Computed values

ZrTiTa3Si4 [P21] by DFT-r2SCAN -> average bond length from Ti to its 12 closest atoms 2.983 Å, average bond length from Zr to its 12 closest atoms 2.993 Å
monoclinic ordered Zr1.5Ti1.5Sn [Pm] by DFT-r2SCAN -> average bond length from Ti to its 12 closest atoms 3.060 Å, average bond length from Zr to its 12 closest atoms 3.087 Å
orthorhombic ScHfZr5Ti [Amm2] by DFT-r2SCAN -> average bond length from Ti to its 12 closest atoms 3.166 Å